Calculated properties

r2SCAN+rVV10 with HSE06 band edges predicts that the PbTe(111)/hexagonal MoTe2(0001) heterointerface (remark: this method missed its lab check) has a conduction band offset of the film with respect to the substrate of -0.23 eV.
r2SCAN+rVV10 with HSE06 band edges predicts that F-43m GaN(110) on I-43d Bi4Ge3O12(110) (remark: this method missed its lab check) has a conduction band offset of the film with respect to the substrate of 0.00 eV.
r2SCAN+rVV10 with HSE06 band edges predicts that the cubic HfO2(111)/PbS(100) heterointerface (remark: this method missed its lab check) has a conduction band offset of the film with respect to the substrate of 2.33 eV.
r2SCAN+rVV10 with HSE06 band edges predicts that the Ta3N5(023)/Bi2O2Se(101) heterointerface has a conduction band offset of the film with respect to the substrate of 1.10 eV.
r2SCAN+rVV10 with HSE06 band edges predicts that the CaCN2(01-12)/PbTe(110) heterointerface (remark: this method missed its lab check) has a conduction band offset of the film with respect to the substrate of 3.39 eV.
r2SCAN+rVV10 with HSE06 band edges predicts that Fm-3m PbS(100) on C2/m Lu2Si2O7(110) (remark: this method missed its lab check) has a conduction band offset of the film with respect to the substrate of -3.26 eV.
r2SCAN+rVV10 with HSE06 band edges gives F-43m GaP(110) on R-3m GeSb2Te4(0001) (remark: this method missed its lab check) a conduction band offset of the film with respect to the substrate of 1.30 eV.
r2SCAN+rVV10 with HSE06 band edges predicts that the Bi2O2Se(103)/SiSe2(110) heterointerface has a conduction band offset of the film with respect to the substrate of -1.01 eV.
r2SCAN+rVV10 with HSE06 band edges gives the Si3Ge(112) [diamond structure (110)]/CuGaS2(110) heterointerface (remark: not checked against measurements) a conduction band offset of the film with respect to the substrate of -0.26 eV.
r2SCAN+rVV10 with HSE06 band edges predicts that the CsPbF3(110)/GaBO3(10-14) heterointerface (remark: this method missed its lab check) has a conduction band offset of the film with respect to the substrate of -1.07 eV.
r2SCAN+rVV10 with HSE06 band edges predicts that R-3m MgCN2(01-12) on Fm-3m PbSe(100) (remark: this method missed its lab check) has a conduction band offset of the film with respect to the substrate of 3.00 eV.
r2SCAN+rVV10 with HSE06 band edges gives the PdSe2(001)/Ba2ZnN2(001) heterointerface a conduction band offset of the film with respect to the substrate of -0.64 eV.
r2SCAN+rVV10 with HSE06 band edges predicts that the PrOCl(001)/Bi2O2Se(103) heterointerface (remark: 4f levels left out) has a conduction band offset of the film with respect to the substrate of 3.00 eV.
r2SCAN+rVV10 with HSE06 band edges predicts that the YScO3(100)/PbSe(110) heterointerface (remark: this method missed its lab check) has a conduction band offset of the film with respect to the substrate of 3.39 eV.
r2SCAN+rVV10 with HSE06 band edges predicts that Pbca PdSe2(001) on F-43m GaSb(110) has a conduction band offset of the film with respect to the substrate of -0.20 eV.
r2SCAN+rVV10 with HSE06 band edges gives the Bi2Se3O10(100)/Si3Ge(110) [diamond structure (100)] heterointerface (remark: this method missed its lab check) a conduction band offset of the film with respect to the substrate of 2.11 eV.
r2SCAN+rVV10 with HSE06 band edges predicts that the GaSb(110)/Bi4Si3O12(110) heterointerface (remark: this method missed its lab check) has a conduction band offset of the film with respect to the substrate of -1.08 eV.
r2SCAN+rVV10 with HSE06 band edges gives Pa-3 PtAs2(100) on Amm2 KNbO3(010) (remark: this method missed its lab check) a conduction band offset of the film with respect to the substrate of 0.20 eV.
r2SCAN+rVV10 with HSE06 band edges gives the rhombohedral BaTiO3(11-20)/BiScO3(010) heterointerface (remark: this method missed its lab check) a conduction band offset of the film with respect to the substrate of -0.30 eV.
r2SCAN+rVV10 with HSE06 band edges predicts that the Bi2O2Te(112)/Bi2O3(010) heterointerface (remark: this method missed its lab check) has a conduction band offset of the film with respect to the substrate of -1.08 eV.
r2SCAN+rVV10 with HSE06 band edges predicts that the Bi2Te2Se(0001)/trigonal La2O3(0001) heterointerface (remark: this method missed its lab check) has a conduction band offset of the film with respect to the substrate of -4.11 eV.
r2SCAN+rVV10 with HSE06 band edges gives the La2Si2O7(011)/BiAlO3(11-20) heterointerface a conduction band offset of the film with respect to the substrate of 2.63 eV.
r2SCAN+rVV10 with HSE06 band edges gives the BiOF(001)/TiNiSn(100) heterointerface (remark: this method missed its lab check) a conduction band offset of the film with respect to the substrate of 0.63 eV.
r2SCAN+rVV10 with HSE06 band edges gives P4/nmm NdOCl(001) on P4/nmm BiOF(001) (remark: 4f levels left out; this method missed its lab check) a conduction band offset of the film with respect to the substrate of 2.69 eV.
r2SCAN+rVV10 with HSE06 band edges gives the Bi4Ge3O12(100)/Zn3Mo2O9(001) heterointerface (remark: this method missed its lab check) a conduction band offset of the film with respect to the substrate of 0.07 eV.
r2SCAN+rVV10 with HSE06 band edges predicts that the BaHfN2(001)/BaH2(001) heterointerface (remark: this method missed its lab check) has a conduction band offset of the film with respect to the substrate of -0.04 eV.
r2SCAN+rVV10 with HSE06 band edges gives the Pb2ZrTiO6(110) [perovskite (100)]/Sr3P4(110) heterointerface a conduction band offset of the film with respect to the substrate of -0.48 eV.
r2SCAN+rVV10 with HSE06 band edges gives the AgInSe2(101)/Bi2Se3O10(100) heterointerface (remark: this method missed its lab check) a conduction band offset of the film with respect to the substrate of -0.02 eV.
r2SCAN+rVV10 with HSE06 band edges predicts that Ia-3 Gd2O3(110) on Fm-3m PbSe(110) (remark: 4f levels left out; this method missed its lab check) has a conduction band offset of the film with respect to the substrate of 2.91 eV.
r2SCAN+rVV10 with HSE06 band edges predicts that the GeSb2Te4(0001)/TiO2(101) [I41/amd] heterointerface (remark: this method missed its lab check) has a conduction band offset of the film with respect to the substrate of -0.03 eV.
r2SCAN+rVV10 with HSE06 band edges predicts that Im-3 CoSb3(110) on F-43m GaN(110) (remark: this method missed its lab check) has a conduction band offset of the film with respect to the substrate of -0.32 eV.
r2SCAN+rVV10 with HSE06 band edges gives the PbSe(111)/hexagonal Si3N4(10-10) heterointerface (remark: this method missed its lab check) a conduction band offset of the film with respect to the substrate of -4.37 eV.